With r²SCAN, we obtain for Au substituting for Cu in Ag3Cu2 in I4/mmm (1 in 10) (remark: doubtful) a density of states within about 0.4 eV of the Fermi energy of 0.238 states/eV per atom.

With r²SCAN, we obtain for the (11-20) surface plane of CaPtAs in P-6m2, no. 187 (8.4 Å thin film) a surface energy σ of 1.09 J m⁻².

Calculations on Mg4SiGeSe8 in F-43m, no. 216 with PET-MAD-S 1.6 (machine-learned potential) yield a K0 of 62 GPa.

With TM, we obtain for GaGe2Bi in I-42d, no. 122 a density of states within about 0.2 eV of the Fermi energy of 0.099 states/eV per atom.

With LDA, we obtain for Cu2HfSe2S in P21/m, no. 11 (remark: doubtful: it includes the strain energy of another functional's geometry) a formation energy from the elements of -0.76 eV/atom.

Calculations on the (100) surface of SnTe3 in P4/nmm (11.0 Å film) with GGA-PBEsol yield a surface energy σ of 0.36 J m⁻².

With r²SCAN, we obtain for the Au_Mg defect (site 2 of 3) in Mg3MoO6 in R3, no. 146 (4.76% Au substitution) a cell length a of 5.145 Å, a unit cell dimension c of 13.87 Å, an average bond length at the dopant site (6 nearest neighbors) of 2.247 Å and a lattice volume change on a per-atom basis of 1.265 %.

With PET-OMat-S (machine-learned potential), we obtain for Y2PtIn in P4/mmm an elastic stiffness coefficient c44 of 41.21 GPa, a ν_VRH of 0.265, a vL (polycrystal) of 4.044 km/s, a transverse wave speed cT in a polycrystalline solid of 2.286 km/s and a Debye temperature from elastic constants of 262.0 K.

Calculations on the Hf_Y defect in Ca2YAu3 in C2/m, no. 12 (site fraction 1/4) with GGA-PBEsol yield a density of states within about 0.4 eV of the Fermi energy of 0.572 states/eV per atom.

With HSE, we obtain for Heusler ScPd2In in Fm-3m a density of states within about 0.2 eV of the Fermi energy of 0.396 states/eV per atom and an avg. Fermi velocity vF of 8.129 10⁵ m/s.

Calculations on the (10-10) surface plane of Hf3Ti3Ge2Si in P-62m, no. 189 (18.1 Å thin film) with optB88-vdW yield a density of states within about 0.2 eV of the Fermi energy of 0.767 states/eV per atom.

Calculations on the S_As^× defect in NpAsS in P4/nmm, no. 129 (24 atoms/cell) with LDA (remark: doubtful) yield a cell spin magnetic moment of 28.25 μB.

With r²SCAN, we obtain for the (110) surface of YAuAgIn in F-43m (4.9 Å film) a mean nearest-neighbor separation of 2.890 Å, a separation of the film's two opposite outermost atomic planes of 3.245 Å and a closest atom–atom distance of 2.832 Å.

With GGA-PBEsol, we obtain for a nanosheet of Mg2SeI2 an E_vac − E_CBM of 3.54 eV.

With GGA-PBEsol, we obtain for the (010) surface plane of Pb2HgO2Cl2 in C2/m, no. 12 (9.7 Å thin film) a valence band maximum below the vacuum level of 5.69 eV.

Calculations on Y4HfC5 in I4/m, no. 87 with HSE (remark: doubtful: it includes the strain energy of another functional's geometry) yield a formation energy from the elements of -0.16 eV/atom.

Calculations on HfPt6Ga in P4/mmm with GGA-PBEsol yield a computed energy band gap of 0.00 eV.

With r²SCAN, we obtain for the Mn_Ru defect (14-fold site) in Ru6GeSi5 in Pmmm, no. 47 (site fraction 1/12) an energy of substitution of 0.93 eV.

With LDA, we obtain for a slab cut parallel to the (100) plane of BaPdInSn2 (film thickness ~10 Å, plane indexed on the ordered lattice, Ga replacing the outermost In atoms) a density of states within about 0.2 eV of the Fermi energy of 0.575 states/eV per atom.

Calculations on a neutral Ta vacancy (site 2 of 2) in Ta5Nb3C8 in P4/mmm (32-atom cell, from the pure elements) with HSE (remark: doubtful: it includes the strain energy of another functional's geometry) yield a ΔEf of 4.74 eV.

Calculations on the (001) surface of Hf2TiO6 in P42/mnm (9.4 Å film) with HISS yield a computed energy band gap of 5.20 eV.

With r²SCAN, we obtain for the (001) surface plane of Hf2N in Pnnm, no. 58 (8.0 Å thin film) a density of states within about 0.2 eV of the Fermi energy of 0.697 states/eV per atom.

Calculations on the (11-20) surface plane of NaCrSe2 in R3m, no. 160 (7.4 Å thin film) with PBEsol+DMFT yield a maximum PM-phase persistent d-shell moment of 3.266 μB and a largest instantaneous d-shell moment m_inst of 3.478 μB.

With r²SCAN, we obtain for the (100) surface plane of BaPt2Al2 in P4/nmm, no. 129 (4.4 Å thin film) a mean nearest-neighbor separation of 2.596 Å, a separation of the film's two opposite outermost atomic planes of 2.929 Å and a closest atom–atom distance of 2.459 Å.